DFT results

Calculations on cubic antiperovskite AuCa₃N (-1.2% uniaxial strain along [001]) with r²SCAN yield a wavenumber of the lowest-lying optical phonon at the Brillouin zone centre (negative if imaginary) of 72.70 cm^-1.
Calculations on CdF₆RhTl (space group P312) with r²SCAN yield a wavenumber of the lowest-lying optical phonon at the Brillouin zone centre (negative if imaginary) of 46.73 cm^-1.